Calculated properties

HSE gives Ba2YInAg2S2Se4 in C2/m, No. 12 (remark: doubtful: the cell and its end members may not have kept one structure) a mixing energy relative to BaYAgSSe2 and BaInAgSSe2 in the Cmcm structure of 1.520 meV/atom.